First-principles data

Compound	Space group	Case	observed	Functional	Remark	Result
Mo3S3Cl	R-3	(10-11) surface	-	RPBE	-	RPBE-calculated adsorption energy E_ads for CO -0.94 eV
TiPdSi(210) surface	Pnma, No. 62	-	-	PET-MAD, on structures that it relaxed and DFT didn't	on (210), with the saddle 0.28 eV below the gas	dissociative adsorption barrier of gas-phase CO (MLIP, on MLIP-relaxed structures) 0.00 eV
CuBe2InS4(110) surface	I-42m, No. 121	-	-	DFT (r2SCAN)	-	surface energy γ 0.57 J m⁻²
PrIrI	P-3m1, No. 164	-	-	r2SCAN+rVV10	-	E_form -1.19 eV per atom
K2MgHfO4	P2/m, No. 10	-	-	G0W0 with spin-orbit coupling	-	calculated E_g 6.32 eV
SrSiO3	P-1	-	SrSiO3 (monoclinic, C2/c): density 3.65 g/cm³	r2SCAN+rVV10	-	theoretical density 3.90 g cm⁻³; signed distance to the hull of all other phases (positive above) 11 meV per atom; crystal binding energy relative to isolated atoms 6.36 eV per atom
AuBiSb	C2, No. 5	-	-	r2SCAN+rVV10	-	net magnetic moment μ 0.00 μB/atom
ordered Mg0.25Zn0.75O	Cm, No. 8	-	-	DFT (r2SCAN)	no self-trapped carrier was found	self-trapped hole (STH) binding energy 0.00 eV
CaMgSb	P4/nmm	-	-	r2SCAN+rVV10	-	average surface energy of the equilibrium crystal shape 0.46 J m⁻²; surface area fraction of the dominant form on the equilibrium crystal shape 68 %; ECS flatness 1; elongation of the Wulff polyhedron 1.03; equilibrium morphology sphericity 0.91; formation energy of a 5 nm nanoparticle -0.618 eV per atom
TiMn2	P63/mmc	-	-	DFT (r2SCAN)	-	energy cost of the most favourable interchange of two atoms of different species 1.19 eV
zinc rhodate spinel	-	-	-	r2SCAN+rVV10	-	theoretical density 7.26 g cm⁻³; signed distance to the hull of all other phases (positive above) -28 meV per atom; crystal binding energy relative to isolated atoms 4.71 eV per atom
BaAg2SiS4(010) surface	I222, No. 23	-	-	r2SCAN+rVV10	-	ionization potential (IP) 5.26 eV
MoNi2Rh	Pmm2	interstitial Ne	-	DFT (r2SCAN)	-	binding energy for single-Ne insertion -6.90 eV; relaxation volume of one Ne interstitial 16.2 Å3; total magnetic moment of the cell with one extra Ne atom relative to the pristine cell 0.00 Bohr magnetons
LaThCo4	R3m	-	-	DFT (r2SCAN)	-	largest atom-resolved magnetic moment 1.56 Bohr magnetons; μ_0M 0.00 T; absolute spin polarisation at the Fermi level 0.00 %
Hf2S3	C2/m, No. 12	-	-	DFT (r2SCAN)	-	shear modulus μ 55 GPa; Young's modulus 138 GPa
CaZnGa6	P4/mmm, No. 123	-	-	DFT (r2SCAN)	-	atomic volume 19.1 Å³/atom
NbSiSb	P4/nmm, No. 129	-	-	DFT (r2SCAN)	-	Young's modulus 257 GPa
Na12Co4(TeO4)(CO3)4(PO4)3	P1	-	-	r2SCAN+U	-	calculated E_g 1.36 eV
Y3BiS6	P21/m, No. 11	-	-	hybrid DFT (HSE06)	-	calculated E_g 2.71 eV
Fe7Ni5	P4/mmm, No. 123	-	-	DFT (r2SCAN)	-	net magnetic moment μ 1.93 μB/atom
Zr2SnN(10-10) surface	P63/mmc, No. 194	-	-	DFT (r2SCAN)	-	ΔE_ads of undissociated H2O at the r²SCAN level -0.79 eV
Ba7CdAl16O32	P1, No. 1	-	-	r2SCAN0	-	atomic volume 14.5 Å³/atom
CuTaS3	Pnma, No. 62	-	-	HSE06+D3	-	E_form -0.85 eV per atom
ScGaO3	P63cm, No. 185	-	-	a fit to the RPA's screening (on r2SCAN's bands)	-	inverse screening length 1.45 Å⁻¹
Ca7MgGe16O40	Cm, No. 8	-	-	r2SCANh	-	calculated fundamental gap including spin–orbit effects 4.69 eV; theoretical density 5.13 g cm⁻³; signed distance to the hull of all other phases (positive above) 12 meV per atom
Ra2HoBiO6	Fm-3m, No. 225	-	-	DFT (r2SCAN)	-	E_form -2.64 eV per atom
Cu15Te8	P3m1, No. 156	-	-	DFT-PBEsol	-	shear modulus μ 28 GPa; Young's modulus 73 GPa
Ni5Pt2	C2/m	-	-	DFT (r2SCAN)	-	net magnetic moment μ 0.67 μB/atom
MgGa2SnN4	Pmn21, No. 31	-	-	hybrid DFT (HSE06)	-	calculated E_g (direct) 2.57 eV; calculated fundamental gap including spin–orbit effects 2.57 eV
Zr4C3N	R-3m, No. 166	-	-	DFT (r2SCAN)	-	theoretical density 6.70 g cm⁻³; signed distance to the hull of all other phases (positive above) 7 meV per atom; crystal binding energy relative to isolated atoms 7.58 eV per atom; Fermi-level density of states 0.14 per eV per atom
CdAlSbS	R3m, No. 160	-	-	DD-r2SCANH with spin-orbit coupling	-	calculated E_g 1.07 eV
ThNi5Si3(130) surface	Cmcm, No. 63	-	-	the study of adsorption in HSE06+D4 (starting from r2SCAN's structures)	-	E_ads of CO (HSE06+D4) -1.957 eV